DFT results

According to r²SCAN, non-crystalline W<sub>0.4</sub>Ni<sub>0.3</sub>B<sub>0.1</sub>P<sub>0.2</sub> (remark: a learned potential made the glass) has a density of 12.65 g/cm³, a mean coordination of 11.3, a mean bond length of 2.595 Å and a formation energy of -0.0564 eV/atom.
According to r2SCAN+rVV10, amorphous Ge43Si8S25Se24 (remark: a learned potential made the glass) has a density of 4.008 g/cm³, a Young's modulus of 33.8 GPa, a mean coordination of 3.00, a mean bond length of 2.394 Å and a formation energy of -0.201 eV/atom.
At the r2SCAN+rVV10 level, amorphous Ge11Si6Te55Se28 (remark: a learned potential made the glass) shows a density of 4.979 g/cm³, a Young's modulus of 16.8 GPa, a mean coordination of 2.42, a mean bond length of 2.582 Å and a formation energy of -0.0452 eV/atom.
According to r2SCAN+rVV10, Bi<sub>2</sub>O<sub>3</sub>-TiO<sub>2</sub>-PbO glass (30.8 mol% TiO<sub>2</sub> and 15.4 mol% PbO, balance Bi<sub>2</sub>O<sub>3</sub>) (remark: a learned potential made the glass) has a density of 7.894 g/cm³, a Young's modulus of 50.2 GPa, a mean coordination of the cations of 5.13, a mean bond length of 2.232 Å and a formation energy of -1.77 eV/atom.